crystal, space group, system, theory, Ir RMS thermal displacement per Cartesian direction at 298 K from PBEsol [Å]
ScIr3B, Pm-3m, element: Ir, "PBEsol, harmonic", 0.063
LuIr2BeB, I4mm, element: Ir, "PBEsol, harmonic", 0.055